Computed values

Ti2As in I4/mmm, No. 139, (001)-oriented surface, 14.1 Å film; DFT (LDA); density of states within about 0.2 eV of the Fermi level 1.050 states/eV per atom